## RuCu in P-6m2
DFT-PBEsol results
mean density of states in a window of roughly ±0.2 eV centred on E_F: 1.218 states/eV per atom
average Fermi velocity: 3.699 10⁵ m/s

## Nb2CrSe4 (niobium chromium selenide) in C2/m, +1% [100] uniaxial strain
BLYP results
remark: doubtful
mean density of states in a window of roughly ±0.2 eV centred on E_F: 1.058 states/eV per atom
strain energy: 0.583 meV atom⁻¹
σ (uniaxial, tension positive): 1.009 GPa

## orthorhombic PtSi, -0.8% [001] uniaxial strain
DFT-PBE results
mean density of states in a window of roughly ±0.2 eV centred on E_F: 0.238 states/eV per atom
strain energy: 0.566 meV atom⁻¹
σ (uniaxial, tension positive): -1.459 GPa

## PtIrSi2 (platinum iridium silicide) in Pmn2_1, +2% (001) biaxial strain, out-of-plane dimension fixed
DFT-PBEsol results
mean density of states in a window of roughly ±0.2 eV centred on E_F: 0.139 states/eV per atom
strain energy: 17.27 meV atom⁻¹
mean in-plane stress (negative in compression): 9.219 GPa

## CoZn intermetallic in P-6m2
WC results
mean density of states in a window of roughly ±0.2 eV centred on E_F: 1.136 states/eV per atom
average Fermi velocity: 2.602 10⁵ m/s
spin polarisation in the vicinity of the Fermi level: -59.73 %
highest spin magnetic moment among all atomic sites: 1.319 μB

## Ag3As (silver arsenide) in P6_3/mmc
DFT-PBEsol results
mean density of states in a window of roughly ±0.2 eV centred on E_F: 0.227 states/eV per atom

## C3 Ge2 Mo3 Sn2 in P3m1
WC results
mean density of states in a window of roughly ±0.2 eV centred on E_F: 0.529 states/eV per atom

## NbMoSe3Te in P3m1, +1.6% biaxial strain in the (0001) plane, other dimensions held
DFT (LDA) results
mean density of states in a window of roughly ±0.2 eV centred on E_F: 0.594 states/eV per atom
strain energy: 6.200 meV atom⁻¹
mean in-plane stress (negative in compression): 2.933 GPa

## Li3In in Fm-3m, -1.5% uniaxial strain along [110]
revPBE results
mean density of states in a window of roughly ±0.2 eV centred on E_F: 0.397 states/eV per atom
average Fermi velocity: 8.487 10⁵ m/s

## ZnSnN2 (zinc tin nitride) in P-6m2
PBEsol+D3+SOC results
mean density of states in a window of roughly ±0.2 eV centred on E_F: 0.264 states/eV per atom

## Hf1 Mo1 Se1 Te3 in P3m1, biaxially strained by -1% in the (0001) plane
r²SCAN+rVV10 results
mean density of states in a window of roughly ±0.2 eV centred on E_F: 0.278 states/eV per atom

## CuGaS2 (copper gallium sulfide) in P3m1, biaxially strained by -2% in the (10-10) plane
DFT-PBE results
remark: doubtful: the average over energy may be far from the value at the Fermi level itself, and can even change the other way
mean density of states in a window of roughly ±0.2 eV centred on E_F: 0.132 states/eV per atom

## C15b Laves phase MgCu4Sn
revTPSS results
mean density of states in a window of roughly ±0.2 eV centred on E_F: 0.155 states/eV per atom

## GdCo2Ge2 (gadolinium cobalt germanide) in I4/mmm
DFT-PBE results
mean density of states in a window of roughly ±0.2 eV centred on E_F: 0.737 states/eV per atom
spin polarisation in the vicinity of the Fermi level: 8.14 %
highest spin magnetic moment among all atomic sites: 6.788 μB

## C3 Ge2 Si5 in Cm, +2.4% [001] uniaxial strain
DFT-PBEsol results
mean density of states in a window of roughly ±0.2 eV centred on E_F: 0.226 states/eV per atom
σ (uniaxial, tension positive): 3.177 GPa

## δ-WN
DFT-r2SCAN results
mean density of states in a window of roughly ±0.2 eV centred on E_F: 0.491 states/eV per atom
average Fermi velocity: 7.316 10⁵ m/s
modulus of rigidity (Hill average): 182.4 GPa
E_Hill: 475.1 GPa
elastic constant C11: 685.0 GPa
elastic constant C12: 194.8 GPa
expt.: WN (phase not stated): Young's modulus 390 GPa (single crystal)